Calculated properties

the reaction O3* → O2* + O* on Ru(0001) precovered with 1.3 PhEt per nm², 1.59 nm² cell, PhEt: ethylbenzene; harmonic transition-state theory on rev-vdW-DF2 (remark: this method missed its lab check on clean surfaces' barriers; an adsorbed state may be short-lived; no saddle, as the path falls straight to the products; may be too fast, as any rise to the separated fragments isn't counted; a reactant or product has no intact minimum); base-10 logarithm of the per-site reverse rate constant in s⁻¹ at 300 °C and unit coverages: -13.8
surface reaction AlI₃* → AlI₂* + I* on the Al-terminated γ-TiAl(110) surface; harmonic transition-state theory on RPBE//rev-vdW-DF2 (remark: it probably has a faster way to split; no saddle was found on the path; a reactant or product has no intact minimum); base-10 logarithm of the per-site reverse rate constant in s⁻¹ at 300 °C and unit coverages: 11.8